Computed values

At the GGA-PBEsol level, Pd3Al (Cmcm) (wavelength: 532, thickness: 10) shows a chroma C* of 4, an α$_{sol}$ (flat surface) of 36 %, a luminous transmittance in daylight (10 nm film) of 28 %, a hyperbolic window width ΔE of 0.00 eV and a polarization contrast in reflectance at 532 nm of 3 points.
At the r²SCAN level, PSc$_{3}$ (Pnma) (wavelength: 633, thickness: 10) shows a chroma C* of 9, an α$_{sol}$ (flat surface) of 50 %, a luminous transmittance in daylight (10 nm film) of 38 %, a hyperbolic window width ΔE of 0.00 eV and a polarization contrast in reflectance at 633 nm of 13 points.
At the GGA-PBE level, Mg4AlB (P6/mmm) (wavelength: 250, thickness: 10) shows a chroma C* of 1, an α$_{sol}$ (flat surface) of 21 %, a luminous transmittance in daylight (10 nm film) of 23 %, a hyperbolic window width ΔE of 0.00 eV and a polarization contrast in reflectance at 250 nm of 4 points.
At the GGA-PBE level, GeNbS$_{2}$ (P6$_{3}$/mmc) (wavelength: 633, thickness: 10) shows a chroma C* of 4, an α$_{sol}$ (flat surface) of 53 %, a light transmittance τ$_{v}$ for a 10-nm-thick layer of 36 % and a hyperbolic window width ΔE of 0.28 eV.
At the r²SCAN level, CSc$_{2}$Tl (P6$_{3}$/mmc) (wavelength: 633, thickness: 10) shows a chroma C* of 8, an α$_{sol}$ (flat surface) of 49 %, a luminous transmittance in daylight (10 nm film) of 36 %, a hyperbolic window width ΔE of 0.29 eV and a polarization contrast in reflectance at 633 nm of 10 points.
At the r²SCAN level, Ga2NbS2 (R3m) (wavelength: 633, thickness: 10) shows a chroma C* of 7, an α$_{sol}$ (flat surface) of 39 %, a luminous transmittance in daylight (10 nm film) of 31 %, a hyperbolic window width ΔE of 0.94 eV and a polarization contrast in reflectance at 633 nm of 4 points.
At the r²SCAN level, IrPY (I4$_{1}$md) (wavelength: 1240, thickness: 10) shows a chroma C* of 4, an α$_{sol}$ (flat surface) of 48 %, a luminous transmittance in daylight (10 nm film) of 29 %, a hyperbolic window width ΔE of 0.00 eV and a polarization contrast in reflectance at 1240 nm of 0 points.
According to GGA-PBE, MgPdAl (Pnma) (wavelength: 633, thickness: 10) has a chroma C* of 17, an α$_{sol}$ (flat surface) of 27 %, a luminous transmittance in daylight (10 nm film) of 38 %, a hyperbolic window width ΔE of 0.00 eV and a polarization contrast in reflectance at 633 nm of 4 points.
According to r²SCAN, LiAcBi2Te (P4/nmm) (wavelength: 633, thickness: 10) has a chroma C* of 23, an α$_{sol}$ (flat surface) of 40 %, a luminous transmittance in daylight (10 nm film) of 64 %, a hyperbolic window width ΔE of 1.38 eV and a polarization contrast in reflectance at 633 nm of 39 points.
According to GGA-PBEsol, half-Heusler MgPtSb (wavelength: 633, thickness: 10) has a chroma C* of 19, an α$_{sol}$ (flat surface) of 43 %, a light transmittance τ$_{v}$ for a 10-nm-thick layer of 62 % and a hyperbolic window width ΔE of 0.00 eV.
According to GGA-PBEsol, AuGaMg (P$\bar{6}$2m) (wavelength: 633, thickness: 10) has a chroma C* of 2, an α$_{sol}$ (flat surface) of 27 %, a luminous transmittance in daylight (10 nm film) of 19 %, a hyperbolic window width ΔE of 0.00 eV, a polarization contrast in reflectance at 633 nm of 19 points and a spectrally averaged (400–700 nm) volume-normalised absorption of a small nanosphere in water of 11.5 μm² per μm³.
At the GGA-PBEsol level, In$_{2}$Pd$_{2}$Sr (P4/nmm) (wavelength: 633, thickness: 10) shows a chroma C* of 20, an α$_{sol}$ (flat surface) of 29 %, a luminous transmittance in daylight (10 nm film) of 47 %, a hyperbolic window width ΔE of 0.00 eV and a polarization contrast in reflectance at 633 nm of 1 points.
At the GGA-PBE level, Ga$_{3}$SiSr (I4mm) (wavelength: 800, thickness: 10) shows a chroma C* of 3, an α$_{sol}$ (flat surface) of 35 %, a luminous transmittance in daylight (10 nm film) of 14 %, a hyperbolic window width ΔE of 0.00 eV and a polarization contrast in reflectance at 800 nm of 13 points.
At the r²SCAN level, PbTaS2 (P-6m2) (wavelength: 633, thickness: 10) shows a chroma C* of 2, an α$_{sol}$ (flat surface) of 54 %, a light transmittance τ$_{v}$ for a 10-nm-thick layer of 37 % and a hyperbolic window width ΔE of 0.11 eV.
At the r²SCAN level, LaRu$_{2}$Si$_{2}$ (I4/mmm) (wavelength: 633, thickness: 10) shows a chroma C* of 10, an α$_{sol}$ (flat surface) of 50 %, a luminous transmittance in daylight (10 nm film) of 28 %, a hyperbolic window width ΔE of 0.00 eV and a polarization contrast in reflectance at 633 nm of 1 points.
According to r2SCAN+D3, BaNRh (P4/mmm) (wavelength: 633, thickness: 10) has a chroma C* of 4, an α$_{sol}$ (flat surface) of 51 %, a light transmittance τ$_{v}$ for a 10-nm-thick layer of 60 % and a hyperbolic window width ΔE of 0.93 eV.
At the r²SCAN level, Cd$_{2}$H$_{2}$La$_{2}$Sr (I4/mmm) (wavelength: 633, thickness: 10) shows a chroma C* of 7, an α$_{sol}$ (flat surface) of 48 %, a light transmittance τ$_{v}$ for a 10-nm-thick layer of 36 % and a hyperbolic window width ΔE of 0.00 eV.
At the GGA-PBEsol level, Ir$_{2}$LaSi$_{2}$ (I4/mmm) (wavelength: 633, thickness: 10) shows a chroma C* of 3, an α$_{sol}$ (flat surface) of 49 %, a luminous transmittance in daylight (10 nm film) of 28 %, a hyperbolic window width ΔE of 0.00 eV and a polarization contrast in reflectance at 633 nm of 9 points.
At the r²SCAN level, Tl4O (P-3m1) (wavelength: 633, thickness: 10) shows a chroma C* of 6, an α$_{sol}$ (flat surface) of 38 %, a luminous transmittance in daylight (10 nm film) of 29 %, a hyperbolic window width ΔE of 0.00 eV and a polarization contrast in reflectance at 633 nm of 15 points.
At the r²SCAN level, Li$_{9}$Pb$_{7}$ (P4/mmm) (wavelength: 633, thickness: 10) shows a chroma C* of 5, an α$_{sol}$ (flat surface) of 14 %, a light transmittance τ$_{v}$ for a 10-nm-thick layer of 34 % and a hyperbolic window width ΔE of 0.00 eV.
At the GGA-PBEsol level, C$_{6}$GaSiSr$_{2}$ (P$\bar{6}$m2) (wavelength: 800, thickness: 10) shows a chroma C* of 5, an α$_{sol}$ (flat surface) of 49 %, a luminous transmittance in daylight (10 nm film) of 42 %, a hyperbolic window width ΔE of 0.00 eV and a polarization contrast in reflectance at 800 nm of 29 points.
According to GGA-PBEsol, SrZn2Sn2 (I4/mmm) (wavelength: 800, thickness: 10) has a chroma C* of 5, an α$_{sol}$ (flat surface) of 34 %, a luminous transmittance in daylight (10 nm film) of 19 %, a hyperbolic window width ΔE of 0.44 eV and a polarization contrast in reflectance at 800 nm of 15 points.
At the r²SCAN level, GeS$_{2}$Ta (P6$_{3}$/mmc) (wavelength: 633, thickness: 10) shows a chroma C* of 10, an α$_{sol}$ (flat surface) of 52 %, a light transmittance τ$_{v}$ for a 10-nm-thick layer of 35 % and a hyperbolic window width ΔE of 0.19 eV.
According to GGA-PBE, Li2PdPt (P-6m2) (wavelength: 633, thickness: 10) has a chroma C* of 4, an α$_{sol}$ (flat surface) of 37 %, a luminous transmittance in daylight (10 nm film) of 48 %, a hyperbolic window width ΔE of 1.19 eV and a polarization contrast in reflectance at 633 nm of 41 points.